{"compound": "Zr₅Si₃ in contact with zinc selenide (001)", "method": "r²SCAN", "interface energy [J/m²]": 0.139}
{"compound": "R-3m RbTmS₂ (0001)/I-42d copper aluminum diselenide (101) interface", "method": "r2SCAN+rVV10", "work of separation [J/m²]": 0.266, "shortest distance across [Å]": 3.33, "interface dipole [eV]": -2.82}
{"compound": "C2 Ni₅Ge₃ (100)/Pm-3m cesium bromide (110) interface", "method": "r2SCAN+rVV10 with HSE06 band edges", "remark": "this method failed a lab check: a barrier's change between two metals on one substrate", "electron barrier [eV]": 2.53, "hole barrier [eV]": 3.04}
{"compound": "P3₁21 barium zincate (10-10)/R-3m aluminum carbide (0001) interface", "method": "r2SCAN+rVV10", "work of separation [J/m²]": 1.82, "shortest distance across [Å]": 1.84, "interface dipole [eV]": 0.0113}
{"compound": "P4₂/mnm iron trigallide (001) on a Fd-3m zinc gallate (100) substrate", "method": "r2SCAN+rVV10 with HSE06 band edges", "valence offset (film less substrate) [eV]": 3.49, "conduction offset (film less substrate) [eV]": -0.00601}
{"compound": "B2 FeCo", "space_group": "Pm-3m", "method": "r²SCAN", "largest atomic moment [μB]": 3.09, "magnetisation [T]": 2.46, "size of the spin polarisation at Fermi level [%]": 18, "lead of parallel spins over the best other order [meV per magnetic atom]": 339, "measured": "ordered moment = 2.8 μB (for Fe, ordered alloy, approximate, neutron diffraction and magnetization), saturation magnetisation = 2.433 T (wairauite)"}
{"compound": "Fm-3m neodymium monotelluride (100)/I4/mcm potassium azide (001) interface", "method": "r2SCAN+rVV10", "shortest distance across [Å]": 2.90, "interface dipole [eV]": 0.412}
{"compound": "niobium (110)/yttrium fluoride (010) interface", "method": "r2SCAN+rVV10 with HSE06 band edges", "electron barrier [eV]": 3.30}
{"compound": "R-3m GST124 (0001) on a P2₁/c tantalum oxynitride (100) substrate", "method": "r2SCAN+rVV10 with HSE06 band edges", "valence offset (film less substrate) [eV]": 2.73, "conduction offset (film less substrate) [eV]": -0.120}
{"compound": "Fm-3m praseodymium nitride (100) on a P4₂/mnm tin dioxide (100) substrate", "method": "r2SCAN+rVV10 with HSE06 band edges", "remark": "4f levels left out", "valence offset (film less substrate) [eV]": 3.51, "conduction offset (film less substrate) [eV]": 1.07}
{"compound": "P-3c1 Mg₄Ta₂O₉ (0001) on a P6₃mc magnesium telluride (10-10) substrate", "method": "r2SCAN+rVV10 with HSE06 band edges", "valence offset (film less substrate) [eV]": -3.28, "conduction offset (film less substrate) [eV]": -0.504}
{"compound": "WTeS on WSTe", "method": "HSE06 with r2SCAN's spin-orbit shift", "remark": "unreliable, as it has next to no gap", "calculated lower sheet's gap [eV]": 1.65, "calculated upper sheet's gap [eV]": 1.65}